Calculated properties

1. tetragonal Y2SiSe (space group I41/amd): r2SCAN+rVV10 formation energy -1.5 eV per atom
2. triclinic Ca7Sn16IrO32 (space group P1): r²SCAN formation energy -2.0 eV per atom